Formula  System  Method  Remark  Result
Ga vacancy with added 2 H near the interface of pseudomorphic Al0.25Ga0.75N on GaN(0001)  4.2 Å into the Al0.25Ga0.75N from interface 1, the Ga face, (0001), of GaN against Al0.25Ga0.75N  HISS  one site in one model; the same calculation in HSE06 missed its lab check  ε(0/-1) − E_VBM, GaN 1.63 eV
an O vacancy near the interface of HfO2 on GaN(0001)  4.7 Å into the amorphous HfO2 from interface 2, the N face, (000-1), of GaN against HfO2, at a site bonded to 3 Hf  TASK  one site in one model; one charge is only metastable; the glass itself may hold the carrier; not converged with the cell's size; a lower structure may be missing; the same calculation in HSE06 missed its lab check  ε(+2/+1) − E_VBM, GaN 3.64 eV
O vacancy plus H close to the interface between SiO2 and a polar face of GaN  depth 2.5 Å in a-SiO2 from interface 1 with the Ga face (0001) of GaN  HISS  one site in one model; a metastable level in HSE06; the passivant doesn't stay bonded at the defect; the defect moves or rebonds away from this site; the same calculation in HSE06 missed its lab check  ε(+3/+2) − E_VBM, GaN 2.98 eV
N vacancy with added OH near the interface of Al2O3 on GaN(0001)  depth 1.5 Å in the GaN, Ga-polar (0001) face against Al2O3, interface 1  HSE  one site in one model; the passivant doesn't stay bonded at the defect; this method missed its lab check  ε(+2/0) − E_VBM, GaN 2.10 eV
nitrogen vacancy near the Al2SiO5/GaN(0001) interface  depth 6.2 Å in GaN, interface 2 = N-polar (000-1) GaN meeting Al2SiO5, 4 Ga nearest neighbours  HSE  one site in one model; a metastable level; this method missed its lab check  ε(+3/+2) − E_VBM, GaN 0.49 eV; distance below the GaN CBM of the Fermi level at which charge states +3 and +2 have equal formation energy 2.72 eV; thermodynamic transition level ε(+3/+2) relative to the valence band maximum of amorphous Al2SiO5 1.44 eV; conduction band minimum of amorphous Al2SiO5 minus the (+3/+2) charge transition level 4.27 eV; ε(+2/+1) − E_VBM, GaN 0.35 eV; distance below the GaN CBM of the Fermi level at which charge states +2 and +1 have equal formation energy 2.86 eV
N vacancy near the Si3N4/polar-GaN interfaces  depth 5.1 Å in a-Si3N4 from interface 1 with the Ga face (0001) of GaN  HISS  one site in one model; a metastable level in HSE06; includes a wider rearrangement of the stack; the carrier is trapped on other atoms nearby; the same calculation in HSE06 missed its lab check  ε(+2/+1) − E_VBM, GaN 1.01 eV
gallium vacancy in the vicinity of the interface between a pseudomorphic Al0.5Ga0.5N layer and GaN(0001)  depth 6.2 Å in GaN, interface 1 = Ga-polar (0001) GaN meeting Al0.5Ga0.5N, 4 N nearest neighbours  r²SCAN  one site in one model; the defect moves or rebonds away from this site; the same calculation in HSE06 missed its lab check  ε(+3/0) − E_VBM, GaN 0.13 eV